extra O atom at an interstitial site near the amorphous Al₂O₃/amorphous InGaZn₄O₇ interface, 4.4 Å into the amorphous Al2O3 from interface 1, bonded to 3 Al at charge +2, bonded to 4 Al at charge -2 by TASK (remark: one site in one model; one charge is only metastable; the glass itself may hold the carrier; includes a wider rearrangement of the stack; the defect moves or rebonds away from this site; not converged with the cell's size; its depth differs with its charge; the same calculation in HSE06 missed its lab check) → +2/+1 CTL referenced to the VBM of amorphous InGaZn₄O₇ -0.73 eV
wurtzite ZnO [P6₃mc], magnesium–silicon defect pair (Mg(Zn)–Si(Zn)), charge +2, Cs symmetry, local vibrational mode: the highest of 9 found about its light atoms by HSE06 at r2SCAN's lattice (remark: its lab check passed, but had no case like this; further local modes may be missing) → harmonic frequency ω 852 cm^-1
gaseous OsCl, name: osmium monochloride by binary-encounter-Bethe (BEB) theory on G0W0 levels//ωB97X-D3(BJ) (remark: not checked against measurements) → total electron-impact ionization cross section Q_ion(8 eV) 0.0260 Å², total electron-impact ionization cross section Q_ion(10 eV) 0.598 Å², total electron-impact ionization cross section Q_ion(12 eV) 1.60 Å², total electron-impact ionization cross section Q_ion(15 eV) 3.44 Å², total electron-impact ionization cross section Q_ion(20 eV) 6.04 Å², total electron-impact ionization cross section Q_ion(30 eV) 9.00 Å²
non-crystalline Ga-Zn oxide of metal composition Ga:Zn = 1:2, O atom (bonded to 1 Ga and 2 Zn at 1.79 to 1.97 Å), defect-free, quenched sample 3 by HSE06 on r2SCAN geometries (remark: such values missed their lab check; a learned potential made the glass) → electric quadrupole coupling constant C_Q of the O-17 nucleus 3.44 MHz
RuTi [Pm3̄m], vacancy-mediated migration of magnesium, on Ru's site, paired with a vacancy of Ru by r2SCAN meta-GGA (remark: not checked against measurements; an upper bound; activation energies built on it missed their lab check) → barrier to long-range 3D migration 4.31 eV, highest transition-state energy among the impurity hops, referenced to the ground-state impurity–vacancy complex 3.48 eV
reaction Ir(MeCp)(chd)* + H* → Ir(chd)* + MeCpH* on Ir(100), MeCpH: 1-methylcyclopentadiene, chd: 1,3-cyclohexadiene by harmonic transition-state theory on RPBE//rev-vdW-DF2 (remark: an adsorbate's ring lies on the surface, and has nearly left its metal; the saddle is only one stage's, and another may be higher; the barrier may be far too high, as the path may not begin at the reactant's lowest pose; DFT didn't follow the whole path) → log10(k_f/s⁻¹) at 200 °C, per site at unit coverages 1.2, log10(k_f/s⁻¹) at 300 °C, per site at unit coverages 3.3, log10(k_f/s⁻¹) at 400 °C, per site at unit coverages 4.7
reaction IrF* → Ir* + F* on Si-terminated IrSi(011) (axes b < a < c) precovered with 5.1 F per nm², 1.57 nm² cell by optB88-vdW//rev-vdW-DF2 (remark: the same calculation in rev-vdW-DF2 missed its lab check on clean surfaces' barriers; the surface itself rearranges; the clean surface's value is doubtful) → transition-state destabilisation relative to the clean surface, both energies referenced to the gas (positive = less stable) 0.28 eV
Ni₂Al₃ [P3̄m1], vacancy-mediated migration of rhenium, on Ni's site, paired with a vacancy of Ni, rich limits set by the pure elements or spontaneous vacancies, ignoring other compounds by RPBE on r2SCAN geometries (remark: the same calculation in r2SCAN missed its lab check; diffusion in real samples may be far faster) → activation energy for diffusion including vacancy formation in the nickel-rich limit 4.10 eV, activation energy for diffusion including vacancy formation in the aluminum-rich limit 2.62 eV
hafnon (HfSiO₄), substitutional nickel on the hafnium site (Ni(Hf)), net spin 2 μB at charge 0 and 3 μB at charge -1 by HSE06 hybrid DFT → mass-weighted structural difference ΔQ = (Σ m_i ΔR_i²)^½ between charge states 0 and -1 6.97 amu^½ Å, largest atomic displacement between the 0 and -1 charge states 0.98 Å
amorphous In₂O₃, In atom (bonded to 6 O at 2.12 to 2.29 Å), defect-free, quenched sample 6 by r2SCAN meta-GGA (remark: such values missed their lab check, which had only other elements; a learned potential made the glass; the sign means little, as η is near 1) → ¹¹⁵In quadrupolar coupling constant C_Q 155 MHz, η_Q 0.94
ordered Hf₀.₅Zr₀.₅O₂ [Pc], aluminum–carbon defect pair (Al(Hf)–C(O)), polar orthorhombic phase, Hf and Zr in alternate (001) planes, charge 0, at a 3-fold site of O, C1 symmetry, local vibrational mode: the highest of 2, shared by the defect's C and Al by PBEsol at r2SCAN's lattice (remark: its lab check passed, but had no case like this) → harmonic frequency ω 848 cm^-1
non-crystalline Ga-Zn oxide of metal composition Ga:Zn = 1:5, O atom (neighbours Zn at 1.92 Å (which has 4 O), Zn at 1.96 Å (4 O), Zn at 1.96 Å (4 O), Zn at 2.00 Å (4 O)), defect-free, quenched sample 7 by r2SCAN ΔSCF (remark: not checked against measurements; a learned potential made the glass) → ΔBE(O 1s) relative to the O mean in the defect-free film 0.12 eV
isolated Sb atom adsorbed on the bare Ta termination of θ-TaN(0001), unreacted with the surface by r2SCAN+rVV10 (remark: this method missed its lab check; the program warned about an electronic state; the slab's magnetism may be an artefact) → adatom adsorption energy vs. free atom, sign chosen so that positive means bound 5.10 eV
the gas-phase ligand exchange SiBr4 + TiCl4 → SiBr3Cl + TiBrCl3 by r2SCAN-D4//ωB97X-D3(BJ) (remark: not checked against measurements) → 298 K reaction enthalpy -6.6 kJ/mol
α-W, vacancy-assisted diffusion of substitutional nickel on tungsten sites, path: the lowest for long-range travel by r2SCAN meta-GGA → activation barrier for hopping 1.77 eV
monoclinic ZrO₂ [P2₁/c], aluminum–chlorine defect pair (Al(Zr)–Cl(O)), charge +1, spin 1/2, on the O site with 3 Zr at a mean 2.09 Å, about C1 symmetry by PBEsol on HSE06 geometries (remark: this charge is never the stable one) → integrated spin density summed over all Al sites 0.00 electrons, integrated spin density summed over all Cl sites 0.07 electrons, integrated spin density summed over all O sites 0.96 electrons, integrated spin density summed over all Zr sites -0.03 electrons
rhombohedral LaAlO₃, silicon–vacancy defect pair (Si(Al)–V(O)), in its lowest form at each charge by r2SCAN meta-GGA (remark: rough, as the host's stress is far from linear; the pair may not be bound; the supercell may bias an open shell's anisotropy; not checked against measurements) → lowest diagonal component of the elastic dipole tensor in its principal axes, for charge state +2 and a Fermi level at the valence band edge (positive if it swells the crystal) -6.0 eV, intermediate principal value of the force dipole tensor (elastic dipole, positive for dilation of the crystal) in the +2 charge state, E_F at the valence band top -3.3 eV, P_max(q = +2, E_F = E_VBM), largest eigenvalue of the elastic dipole tensor (positive = expansion) -2.4 eV
beryllium-doped 4H-SiC (P6_3mc) with [Be_C] = 7.6×10²⁰ cm⁻³ (1.56% of that sublattice), periodic array of neutral dopants, site beside 4 Si (quasi-cubic), at the undoped r2SCAN lattice, site symmetry 3m, no spin-orbit coupling by LAK on r2SCAN geometries (remark: not checked against measurements; another form is close in energy, and other methods may prefer it) → CBM energy of the doped crystal relative to the pristine CBM, after alignment at the host cores 0.061 eV, fraction of spectral weight preserved at the conduction band edge 97 %, atom-projected weight of Be at the conduction band edge E_C 0.8 %, exchange splitting of the conduction band minimum (minority minus majority spin) 0.029 eV
an extra Ni atom in amorphous LaAlO3, charge +1, Fermi level at mid-gap, mean over cells' lowest sites by HSE06 on r2SCAN geometries (remark: not checked against measurements; a learned potential made the glass) → incorporation energy relative to an isolated Ni atom -2.95 eV
C dangling bond (backed by three Si, a C adatom over a second-layer C) with P in place of the C near the interface of SiO2 on the polar faces of 4H-SiC, 0.4 Å into the amorphous SiO2 from interface 1, the Si face, (0001), of 4H-SiC against SiO2 by TASK (remark: one site in one model; one charge is only metastable; the same calculation in HSE06 missed its lab check) → 0/-1 CTL referenced to the 4H-SiC VBM 3.43 eV, -1/-2 CTL referenced to the 4H-SiC VBM 3.70 eV
A-type La₂O₃, yttrium–vacancy defect pair (Y(La)–V(O)), charge -2, on the O site with 6 La at 2.73 Å by r2SCAN meta-GGA (remark: such values missed their lab check) → O 1s XPS binding energy shift from the pristine host (initial-state approximation, one atom 4.2 Å away from the defect center) -0.16 eV, O 1s XPS binding energy shift from the pristine host (initial-state approximation, one atom 4.3 Å away from the defect center) -0.17 eV
oxidation of the Si-Si bond in the SiH₃-SiH₃ cluster (a model for silicon) by H₂O₂ in aqueous medium, 2 further explicit waters, etchant at 1 mol/L, multistep oxidation by ωB97M-V/C-PCM//B3LYP-D4 (remark: this method missed its lab check) → Gibbs free energy of the reactant complex relative to the separated reactants at 25 °C 33.3 kJ/mol, Gibbs free energy of the first transition state (Si-O bond formation) relative to the separated reactants at 25 °C 127.4 kJ/mol, Gibbs energy of the uncleaved intermediate referenced to infinitely separated reactants at 25 °C 121.4 kJ/mol, G(TS2) − G(separated reactants) at 25 °C (TS2: Si–O formation, Si–Si and O–O cleavage) 121.4 kJ/mol, ΔG of the product complex vs. separated reactants (25 °C) -478.0 kJ/mol
Nb/N co-doped BaTiO₃ perovskite (1 Nb replacing Ti and 1 N replacing O per 8 f.u.), lowest arrangement found, stress-free, space group Cm by r2SCAN+rVV10 (remark: not checked against measurements) → maximum deviation of oxygen from its ideal crystallographic position 0.06 Å, maximum deviation of nitrogen from its ideal crystallographic position 0.02 Å
a bilayer of GaSe-type GaInS2 (S-In-Ga-S from the bottom) on GaSe-type GaInS2 (S-Ga-In-S from the bottom) in AbbA BaaB stacking, sites lettered from the bottom, anions in capitals by r2SCAN+rVV10 (remark: not checked against measurements) → valence band maximum with respect to the top-side vacuum level, at 0.21 of the Γ→K distance -6.135 eV, layer 1 contribution to the VBM (layers counted from the bottom) 50 %, layer 2 contribution to the VBM (layers counted from the bottom) 50 %, E_CBM(Γ) − E_vac (top side) -4.119 eV, CBM weight on layer 1 from the bottom 50 %, CBM weight on layer 2 from the bottom 50 %
non-crystalline In-Ga oxide of metal composition In:Ga = 1:1, O atom (neighbours Ga at 1.87 Å (which has 5 O), In at 2.09 Å (5 O), In at 2.12 Å (5 O); 2.28 Å from the defect) at an O vacancy (charge +2; the missing O was bonded to 2 In and 2 Ga; nearest metals Ga at 2.0 Å, Ga at 2.1 Å, In at 2.4 Å, In at 2.5 Å and Ga at 3.2 Å), 1 eV broadening, energy scale calibrated to ZnO's measured peak by r2SCAN with half a core hole (remark: such values missed their lab check; a learned potential made the glass) → oxygen K-edge XAS onset (0.25 Mb cross-section threshold) 531.63 eV, O K-edge XAS intensity-weighted average energy (IWAE, 528–548 eV) 538.53 eV, 1st peak energy in O K-XANES (of 3 peaks) 533.8 eV, energy of the 2nd of 3 peaks in the O K-edge XANES 536.7 eV, energy of the 3rd of 3 peaks in the O K-edge XAS spectrum 539.5 eV
oxygen-vacancy–fluorine complex near the interface of an amorphous La₂O₃ film on amorphous SiO₂, 0.5 Å into the amorphous La2O3 from interface 1 by HSE06 hybrid DFT (remark: one site in one model; includes a wider rearrangement of the stack; not checked against measurements) → energy released on binding a free F atom, with the defect in charge state 0 both before and after 4.29 eV, energy required to remove the F atom to a free atom, with the Fermi level at the CBM of amorphous La₂O₃ 6.72 eV
supported Co_4 cluster on bare GaN(101̄0), lowest form found, unreacted with the surface by HSE06+D3(BJ)//r2SCAN+rVV10 (remark: the same calculation in r2SCAN+rVV10 missed its lab check; the intact adatom is only metastable; the flat form isn't level) → cluster binding energy per atom vs. separated adatoms on the surface (positive = bound) 0.33 eV
vdW heterobilayer (top layer MgCl₂, bottom layer PtSe₂, 0° twist, AbC AbC stacking), sites lettered from the bottom, anions in capitals, strained to a common lattice by HSE06-D3(BJ) on r2SCAN+rVV10 geometries (remark: not checked against measurements) → change in electrostatic potential from the bottom vacuum to the top vacuum 165.8 mV
amorphous SiO2 with 4.1 OH per nm², reaction (O)2Si(SiCl3)Cl* + H2O → (O)2Si(SiCl3)(OH)* + HCl (co-reactant's ligand exchange; following O-H* + Si2Cl6 → O-Si(SiCl3)Cl2* + HCl and then O-H* + O-Si(SiCl3)Cl2* → (O)2Si(SiCl3)Cl* + HCl; the grafted Si is bonded to two O of the surface; SiCl3 = trichlorosilyl), 1.45 nm² cell by transition-state theory on RPBE//r2SCAN+rVV10 (remark: r2SCAN+rVV10 missed its lab check on barriers; a higher saddle may lie on the way; one patch of a glass that a learned potential made) → log10(r/s⁻¹) per free site from the gas at 1 Torr and 100 °C -8.6, log10(r/s⁻¹) per free site from the gas at 1 Torr and 200 °C -6.5, log10(r/s⁻¹) per free site from the gas at 1 Torr and 300 °C -5.2, log10(r/s⁻¹) per free site from the gas at 1 Torr and 400 °C -4.2, log10(k_f/s⁻¹) at 100 °C starting from the adsorbed pre-reaction complex -0.6, log10(k_f/s⁻¹) at 200 °C starting from the adsorbed pre-reaction complex 1.9
a-InGaZnO₄ terminated by OH at an areal density of 6.9 nm⁻², band of the bend of OH bonded to Ga and Mo (the higher in wavenumber of 2 such; one mode per cell) at the reacting site after the step O-H* + MoO2Cl2 → O-MoO2Cl* + HCl, 1.2 nm² cell by DFT (PBEsol) (remark: such values missed their lab check in r2SCAN+rVV10; one small patch, and a learned potential made the glass; the product may have lower forms) → harmonic frequency ω 856 cm^-1
zinc blende GaAs [F4̄3m], copper–vacancy defect pair (Cu(Ga)–V(As)), charge +1, atom: Cu with 3 As at 2.30 Å, part of the defect by r2SCAN meta-GGA → ground-state partial charge on copper from Bader analysis 0.16 e
α-Al₂O₃(0001) chlorinated to 5.1 terminal Cl and 5.1 bridging OH per nm², C atom (in C4H10AlO; bonded to 3 H and Al) of the adsorbed product of the step O-H* + AlMe2(OiPr) → O-AlMe(OiPr)* + CH4, coverage 0.73 per nm² by r2SCAN ΔSCF on r2SCAN+rVV10 geometries (remark: its lab check passed, but had no case like this; the product may have lower forms) → C 1s binding energy (referenced to the vacuum level of the adsorbate-free surface, calibrated to one measured line) 289.60 eV